Computed values

Formula & Case & Method & Remark & k$_{ion}$ (Maxwellian electrons, k$_{BT}$ = 2 eV) [m³/s] & k$_{ion}$ (Maxwellian electrons, k$_{BT}$ = 3 eV) [m³/s] & k$_{ion}$ (Maxwellian electrons, k$_{BT}$ = 5 eV) [m³/s] & k$_{ion}$ (Maxwellian electrons, k$_{BT}$ = 10 eV) [m³/s] \\
\hline
gaseous GeMe3(NHMe) & name: trimethyl(methylamino)germane & binary-encounter-Bethe (BEB) theory on Hartree-Fock orbitals with an ωB97M-V threshold & not checked against measurements & 4.8e-16 & 3.5e-15 & 2.2e-14 & 1.2e-13 \\
gaseous SbCl2 & name: antimony dichloride & binary-encounter-Bethe (BEB) theory on Hartree-Fock orbitals with an ωB97M-V threshold & not checked against measurements & 3.9e-16 & 2.8e-15 & 1.7e-14 & 8.2e-14 \\
gaseous GeMe(CF3) & name: methyl(trifluoromethyl)germanium & binary-encounter-Bethe (BEB) theory on Hartree-Fock orbitals with an ωB97M-V threshold & not checked against measurements & 2.5e-16 & 1.8e-15 & 1.1e-14 & 6e-14 \\
gaseous FeO(OH)2 & name: dihydroxooxoiron & binary-encounter-Bethe (BEB) theory on Hartree-Fock orbitals with an ωB97M-V threshold & not checked against measurements; its ionization threshold is unsure; Hartree-Fock's electronic state may differ from DFT's & 6e-17 & 6.7e-16 & 5.8e-15 & 3.8e-14 \\
gaseous ZnCl(OCH2CF3) & name: chloro(2,2,2-trifluoroethoxo)zinc & binary-encounter-Bethe (BEB) theory on Hartree-Fock orbitals with an ωB97M-V threshold & not checked against measurements & 1.3e-16 & 1.3e-15 & 1.1e-14 & 6.6e-14 \\
gaseous TaF4(OH) & name: tetrafluoro(hydroxo)tantalum & binary-encounter-Bethe (BEB) theory on Hartree-Fock orbitals with an ωB97M-V threshold & not checked against measurements; Hartree-Fock's electronic state may differ from DFT's & 1.4e-17 & 2.6e-16 & 3.4e-15 & 3.1e-14 \\
gaseous ZnHF & name: fluorohydridozinc & binary-encounter-Bethe (BEB) theory on Hartree-Fock orbitals with an ωB97M-V threshold & not checked against measurements & 2.9e-17 & 3.6e-16 & 3.2e-15 & 2.1e-14 \\
gaseous AlMe2(NEtMe) & name: (ethylmethylamido)dimethylaluminium & binary-encounter-Bethe (BEB) theory on Hartree-Fock orbitals with an ωB97M-V threshold & not checked against measurements & 5.8e-16 & 4.1e-15 & 2.6e-14 & 1.3e-13 \\
gaseous RhCp(NH3) & name: ammine(cyclopentadienyl)rhodium & binary-encounter-Bethe (BEB) theory on Hartree-Fock orbitals with an ωB97M-V threshold & not checked against measurements; Hartree-Fock's electronic state may differ from DFT's & 2.1e-15 & 1e-14 & 4.3e-14 & 1.7e-13 \\
gaseous Mo(CO)(N2) & name: carbonyl(dinitrogen)molybdenum & binary-encounter-Bethe (BEB) theory on Hartree-Fock orbitals with an ωB97M-V threshold & not checked against measurements; Hartree-Fock's electronic state may differ from DFT's; a ground state's spin is unsure & 1e-15 & 4.9e-15 & 2.1e-14 & 8.7e-14 \\
gaseous Ir(OMe)3 & name: trimethoxoiridium & binary-encounter-Bethe (BEB) theory on Hartree-Fock orbitals with an ωB97M-V threshold & not checked against measurements; Hartree-Fock's electronic state may differ from DFT's & 4.9e-16 & 3.4e-15 & 2.1e-14 & 1.1e-13 \\
gaseous InF(OH)2 & name: fluorodihydroxoindium & binary-encounter-Bethe (BEB) theory on Hartree-Fock orbitals with an ωB97M-V threshold & not checked against measurements & 5e-17 & 6.1e-16 & 5.6e-15 & 3.8e-14 \\
gaseous SiH2(OMe) & name: dihydrido(methoxo)silicon & binary-encounter-Bethe (BEB) theory on Hartree-Fock orbitals with an ωB97M-V threshold & not checked against measurements & 3.5e-16 & 2.1e-15 & 1.2e-14 & 5.7e-14 \\
gaseous AsCl2(SMe) & name: dichloro(methanethiolato)arsine & binary-encounter-Bethe (BEB) theory on Hartree-Fock orbitals with an ωB97M-V threshold & not checked against measurements & 4.1e-16 & 3.4e-15 & 2.3e-14 & 1.2e-13 \\
gaseous SiCl2(SH) & name: dichloro(sulfanyl)silicon & binary-encounter-Bethe (BEB) theory on Hartree-Fock orbitals with an ωB97M-V threshold & not checked against measurements & 3.7e-16 & 2.8e-15 & 1.8e-14 & 9.3e-14 \\
gaseous P(CF3)2 & name: bis(trifluoromethyl)phosphorus & binary-encounter-Bethe (BEB) theory on Hartree-Fock orbitals with an ωB97M-V threshold & not checked against measurements & 7.4e-17 & 7.3e-16 & 6.2e-15 & 4.4e-14 \\